Computed values

Ni4CoFe5 [P2/m] / MEAM (force field) (remark: without LO-TO splitting) / highest phonon wavenumber at q = 0 (without LO–TO splitting): 293 cm^-1
Ti3ZrO8 [P2], phosphorus-for-oxygen substitution (site 3 of 4), sublattice concentration 1/16 / PBEsol / lattice parameter a: 4.595 Å / unit-cell edge length b: 5.770 Å / unit-cell parameter c: 5.097 Å / avg. dopant–NN distance (3 neighbors): 2.200 Å / ΔV/V (per-atom volumes): 5.156 %
Al4P2AsSb (010) [Cm], 6.1 Å thick / HSE06@PBE (remark: doubtful: the step to a band edge, which was taken from another method's bands, may not hold here) / computed Eg (direct): 0.839 eV
GeSb2Se4 (10-11) [R-3m], 10.6 Å thick / PBE (remark: doubtful) / D(E) averaged from about 0.2 eV below to about 0.2 eV above EF: 0.415 states/eV per atom
polar orthorhombic ZrO2, neutral zirconium monovacancy, supercell of 24 atoms, under oxygen-rich conditions / r²SCAN (remark: doubtful) / formation enthalpy: 5.67 eV
3R-MoSSe [R3m], sheet, 4 layers / PET-OMat-S+D3(BJ) (machine-learned potential) / cleaving energy: 0.56 J/m²
AlB2-type YB2, neutral carbon interstitial, -1% biaxial (0001) strain, 36-atom supercell, Y-rich conditions / r²SCAN (remark: doubtful: it includes the strain energy of another functional's geometry) / formation enthalpy: 1.00 eV
CuNiRu2 (11-20) [R-3m], 5.2 Å thick / PBEsol / surface energy per unit area: 2.78 J/m²